Q: What does HSE06 hybrid DFT give for ordered Hg0.5Zn0.5S0.5Se0.5 [Pm]?
A: The computed max. energy gap near EF is 0.982 eV and the computed HOMO-LUMO energy gap ΔEHL is 0.982 eV.

Task: estimate the LC-ωPBE result for Mg2Sn2GeO8 [C2/m].
Answer: computed max. energy gap near EF 9.758 eV and computed HOMO-LUMO energy gap ΔEHL 9.758 eV

Q: What does HSE06 hybrid DFT give for Cl substituting for O (next to 1 V) in FeVO4 [Imma] (1 in 16)?
A: The computed max. energy gap near EF is 2.348 eV, the computed HOMO-LUMO energy gap ΔEHL is 2.348 eV, the cell spin magnetic moment is 1 μB and the largest single-site spin moment (m_max) is 4.158 μB.
Experiment gives undoped FeVO4 (P-1) an optical gap of 2.1 eV.

Q: What does HISS+SOC give for Cu2ZnSiSTe3 [Cm]?
A: The computed max. energy gap near EF is 1.436 eV and the computed HOMO-LUMO energy gap ΔEHL is 1.436 eV.

Task: estimate the evGW0@r²SCAN result for CsNaPbF6 [P312].
Answer: computed max. energy gap near EF 8.412 eV and computed HOMO-LUMO energy gap ΔEHL 8.412 eV

Task: estimate the DD-r²SCANH result for palmierite-type Ba3Nb2O8 [R-3m].
Answer: computed max. energy gap near EF 7.518 eV and computed HOMO-LUMO energy gap ΔEHL 7.518 eV

Task: estimate the HSEsol result for Cs2RbInI4 [P2/m].
Answer: computed max. energy gap near EF 3.618 eV and computed HOMO-LUMO energy gap ΔEHL 3.618 eV

Q: What does SCAN+rVV10 give for a neutral Ti-on-Mn antisite in MnB2TiO6 [R-3] (40-atom cell)?
A: The computed max. energy gap near EF is 1.050 eV.